Simulation summary

Q: What does r2SCAN give for Na2HfBr6 [C2/m, #12] (remark: doubtful)?
A: The me* is 1.65 m₀.

Q: What does EV93 give for MgSn2ZnSe4 [P-42m, #111]?
A: The me* is 0.32 m₀.

Q: What does PBEsol give for CdMg5S5Se [P3m1, #156]?
A: The me* is 0.24 m₀.

Task: estimate the r2SCAN+D4 result for MgHgZnSe3 [P3m1, #156].
Answer: me* 0.09 m₀

Task: estimate the BEEF-vdW result for Sr2ScNbO6 [C2/m, #12].
Answer: me* 0.78 m₀

Task: estimate the PBEsol result for Zn5S2Te3 [R3m].
Answer: me* 0.10 m₀

Q: What does rVV10 give for ordered In0.5Ga0.5Br3 [C2, #5]?
A: The me* is 0.32 m₀.

Q: What does LMBJ give for LaYGeMoO8 [I-4, #82]?
A: The me* is 3.48 m₀.

Task: estimate the PBEsol result for NaTaF6 (sodium hexafluorotantalate) [Fm-3m, #225] (remark: doubtful).
Answer: me* 7.40 m₀

Q: What does HSE06 give for Cu2SnS3 [Cmc21]?
A: The me* is 0.15 m₀.

Q: What does r2SCAN+D3(BJ) give for Zn2SnSiP4 [I-4]?
A: The me* is 0.40 m₀.

Task: estimate the PBEsol result for Rb4HClBr2 [P2/m, #10] (remark: doubtful).
Answer: me* 0.85 m₀

Q: What does mBJ give for CaSnN2 [I-42d, #122]?
A: The me* is 0.38 m₀.

Q: What does SCAN+rVV10 give for RbLi2SeCl [I4mm, #107] (remark: doubtful: the cell isn't fully relaxed)?
A: The me* is 0.41 m₀.

Q: What does optB88-vdW give for As2Se5 [Fdd2] (remark: doubtful)?
A: The me* is 1.22 m₀.

Q: What does SCAN+rVV10 give for SrAg2PbCl6 [R-3, #148]?
A: The me* is 0.75 m₀.

Task: estimate the r2SCAN result for Rb3KH4 [Cmmm] (remark: doubtful).
Answer: me* 0.51 m₀

Q: What does PBEsol give for RbCdIrBr6 [P312, #149]?
A: The me* is 2.25 m₀.

Q: What does EV93 give for NaHTe [C2, #5]?
A: The me* is 0.62 m₀.

Task: estimate the vdW-DF3-opt1 result for Pt2S2ClF3 [P1, #1] (remark: doubtful).
Answer: me* 0.94 m₀

Task: estimate the r2SCAN result for WMoO6 [R3m].
Answer: me* 0.88 m₀

Task: estimate the PBEsol result for Be4IrAl [F-43m, #216].
Answer: me* 0.21 m₀

Q: What does r2SCAN give for H2HgF4 [C2/m, #12]?
A: The me* is 0.64 m₀.

Task: estimate the PBEsol result for SnPtO4 [I4_1md, #109].
Answer: me* 0.44 m₀

Task: estimate the SOGGA11 result for CaGeSeO6 [P312].
Answer: me* 0.87 m₀

Q: What does PBEsol give for HfTeH2 [R3m] (remark: doubtful: the gap is so narrow that the bands may be inverted)?
A: The me* is 0.26 m₀.

Task: estimate the MVS result for KCaSb [P4/nmm, #129].
Answer: me* 0.72 m₀

Q: What does r2SCAN+D3(BJ) give for SrBaMgPAs [Cmc2_1, #36]?
A: The me* is 0.48 m₀.

Task: estimate the r2SCAN result for Cu2InAlO4 [C2/m, #12].
Answer: me* 0.54 m₀

Task: estimate the PBEsol result for YSAt [P2_1/m, #11].
Answer: me* 1.04 m₀

Q: What does r2SCAN give for Ba3ZnO4 [Cmmm, #65]?
A: The me* is 0.38 m₀.

Task: estimate the r2SCAN result for MgZn5Te2Se4 [Cm].
Answer: me* 0.13 m₀